[DFT-r2SCAN] Ti2AlC (P63/mmc), diffusion of interstitial Re: m_Re, lowest-energy state = 0 μB, relaxation volume Ω_rel of the lowest-energy state = 10.0 Å^3, nearest rhenium-aluminum separation in the lowest-energy state = 2.40 Å, nearest rhenium-titanium separation in the lowest-energy state = 2.63 Å